{"formula": "bilayer of GaSe-type In2SSe (Se-In-In-S from the bottom) on InSe in AbbA AccA stacking", "case": "sites lettered from the bottom, anions in capitals, strained to a common lattice", "xc": "DFT-LDA", "remark": "not checked against measurements", "energy relative to AbbA BaaB stacking [meV per unit cell]": 72.46, "interlayer spacing d (between the facing atomic planes) [Å]": 3.684, "potential step (top vacuum minus bottom vacuum) [mV]": -201.4}
{"formula": "antiparallel bilayer of InSe with its upper layer shifted 5/12 of the cell's long diagonal from AbbA AccA stacking", "case": "sites lettered from the bottom, anions in capitals, AbbA BaaB is at 1/3", "xc": "r2SCAN+rVV10", "remark": "not checked against measurements", "energy relative to AbbA BaaB stacking [meV per unit cell]": 9.97, "interlayer spacing d (between the facing atomic planes) [Å]": 3.221}